Calculated properties

monoclinic (P21/c) Hf$_{0.5}$Zr$_{0.5}$O$_2$ with Y on 6.25% and Ce on 3.12% of cation sites and compensating vacancies on 1.56% of O sites, stress-free, one quasi-random Zr15Hf14Y2CeO63 cell / r2SCAN+rVV10 (remark: not checked against measurements) / average high-frequency dielectric constant ε$_∞$ 4.71
reaction Ir(MeCp)(cod)* + H* → Ir(cod)* + MeCpH* on Ir(111), MeCpH: 1-methylcyclopentadiene, cod: 1,5-cyclooctadiene / harmonic transition-state theory on RPBE//rev-vdW-DF2 (remark: the saddle is only one stage's, and another may be higher; DFT didn't follow the whole path) / log10 of the forward rate coefficient in s⁻¹ per surface site at 200 °C, for unit coverages of the reactants 2.9 / log10 of the forward rate coefficient in s⁻¹ per surface site at 300 °C, for unit coverages of the reactants 4.5 / log10 of the forward rate coefficient in s⁻¹ per surface site at 400 °C, for unit coverages of the reactants 5.7 / log10 of the backward rate constant in site⁻¹ s⁻¹ at 300 °C and unit coverages -8.5
α-cristobalite SiO2(101) with 4.9 single silanols per nm², band of the bend of CH bonded to two C and Hf (the 4th highest in wavenumber of 5 such; 6 modes per cell) at the reacting site after the step O-H* + Hf(MeCp)2Me(OMe) → O-Hf(MeCp)2(OMe)* + CH4, 1.6 nm² cell / DFT (PBEsol) (remark: such values missed their lab check in r2SCAN+rVV10; the product may have lower forms) / intensity-weighted average harmonic wavenumber 828 1/cm
hydroxylated monoclinic ZrO$_2$(-111) with 4.5 bridging OH nm⁻², H2 adsorbed on a full inhibitor layer of butylphosphonic acid (bound by BuPO3H2 + OH* → PC4H10O3* + H2O; 4.5 per nm²), 1.33 nm² cell / transition-state theory on ωB97M-V//r2SCAN+rVV10 (remark: r2SCAN+rVV10 missed its lab check on layers' densities and losses; the reference surface relaxed to a lower form) / log10 of the molecular desorption rate constant in s⁻¹ at 150 °C 11.7 / log10 of the molecular desorption rate constant in s⁻¹ at 250 °C 11.7 / log10 of the molecular desorption rate constant in s⁻¹ at 350 °C 11.7 / log10 of the molecular desorption rate constant in s⁻¹ at 450 °C 11.6
a-SiCN:H with 39 at.% H (modeled as Si$_{36}$N$_{22}$C$_{28}$H$_{54}$), reaction Si-H + HCl → Si-Cl + H2 of one molecule with one Si-H bond, mean over 3 typical bonds / r2SCAN+rVV10 (remark: barely checked against measurements; the glass is a bond-switching model; probably about 0.2 eV too low, to judge by coupled cluster on molecules) / TS energy (relative to the isolated molecule and bare glass) 1.04 eV / barrier to reaction from the molecule's energetically most favourable state beside the bond 1.50 eV
amorphous oxide with a metal composition of In:Ga:Zn = 1:3:2, O atom (bonded to 1 In, 1 Ga and 1 Zn; 2.70 Å from the defect) at an O vacancy holding two H (charge +2; as one H on metal and a hydroxyl; the missing O was bonded to 1 Ga and 3 Zn; nearest metals Ga at 1.7 Å, Zn at 2.1 Å, Zn at 2.2 Å, Zn at 2.7 Å and Ga at 3.0 Å) / DFT (r2SCAN) (remark: not checked against measurements; a learned potential made the glass; includes a lasting rearrangement of the glass; without the cell's charged background, about 0.2 eV higher per unit of positive charge; with the core hole its sign may differ) / initial-state ΔBE(O 1s) vs. the O mean in the defect-free film -0.47 eV / initial-state O 1s core-level binding energy shift relative to the same atom in the defect-free structure 0.17 eV
fcc Cu(111)/bcc W(110)/fcc Cu(111) trilayer with a spacer 2 atomic planes thick, listed from the bottom up, matched at 9:7:9 surface cells, strained by up to 1.7%, each crystal's close-packed rows turned from the last one's by 7° then 7°, the two leads aligned / DFT (r2SCAN) (remark: an idealized interface) / interlayer spacing at the bottom Cu/W interface 2.25 Å / Cu–W distance of closest approach between the W interlayer and the Cu beneath it 2.62 Å
aqueous-phase Si–N bond cleavage by H2O, aided by ethylenediamine, in the SiN_x model cluster SiF$_3$-N(SiH$_3$)$_2$, 3 further explicit waters, etchant at 1 mol/L, associative path / r2SCAN-D4/SMD//B3LYP-D4 (remark: this method missed its lab check; in ωB97M-V/SMD it lies below a neighboring minimum, so is no barrier from that side) / Gibbs energy ΔG at 25 °C of transition state 2 (2 hydrogen transfers) referenced to infinitely separated reactants -13.8 kJ/mol